Q: What does r2SCAN+rVV10 give for apatite Ca5P3O12F(11-20) with an orthorhombic Gd3GaO6(110) overlayer?
A: The work of separation W_sep is 1.56 J m-2, the minimum interfacial distance is 2.27 Å and the potential step due to the interface dipole is 0.154 eV.